Task: estimate the vdW-DF3-opt1 result for BaSn2Te3 [P-3m1, #164] (ordered P3m1 structure with 33% unlike-atom pairs) (remark: doubtful: it includes the strain energy of another functional's geometry).
Answer: total energy minus that of the P-3m1 configuration in which 33% of pairs are unlike -1.790 meV per atom

Q: What does CAM-B3LYP give for Fr2KI3 [P-3m1, #164] (ordered P3m1 structure with 17% unlike-atom pairs) (remark: doubtful: it includes the strain energy of another functional's geometry)?
A: The total energy minus that of the P-3m1 configuration in which 33% of pairs are unlike is 0.148 meV per atom.

Task: estimate the SOGGA result for Sn3SeTe2 [P-3m1] (P3m1 order with 17% unlike pairs).
Answer: total energy minus that of the P-3m1 configuration in which 33% of pairs are unlike 1.340 meV per atom

Q: What does DFT-HSE06 give for SrY2S3 [P-3m1, #164] (ordered P3m1 structure with 33% unlike-atom pairs) (remark: doubtful: it includes the strain energy of another functional's geometry)?
A: The total energy minus that of the P-3m1 configuration in which 33% of pairs are unlike is 5.557 meV per atom.